Task: estimate the PW91 result for a neutral Mg vacancy defect in PbMg₂S₃O₁₂ (P6₃/m) (36-atom simulation cell, with respect to the elemental phases) (remark: doubtful: it includes the strain energy of another functional's geometry).
Answer: formation energy 8.59 eV